DFT results

* surface reaction SiHCl2_ads → SiCl2_ads + H_ads on CoSi2(110), Co/Si termination: harmonic transition-state theory on rev-vdW-DF2 (remark: this method missed its lab check on barriers) log10 of the forward rate coefficient in s⁻¹ at 200 °C 13.0, log10 of the forward rate coefficient in s⁻¹ at 300 °C 13.0, log10 of the forward rate coefficient in s⁻¹ at 400 °C 13.1, base-10 logarithm of the per-site reverse rate constant in s⁻¹ at 300 °C and unit coverages 12.7
* gaseous AuMe, name: methylgold: binary-encounter-Bethe (BEB) theory on Hartree-Fock orbitals with an ωB97M-V threshold (remark: not checked against measurements; Hartree-Fock's electronic state may differ from DFT's) 70 eV total electron ionisation (EI) cross-section 9.19 Å², 100 eV total electron ionisation (EI) cross-section 9.00 Å², 200 eV total electron ionisation (EI) cross-section 7.30 Å², 500 eV total electron ionisation (EI) cross-section 4.39 Å², 1000 eV total electron ionisation (EI) cross-section 2.69 Å²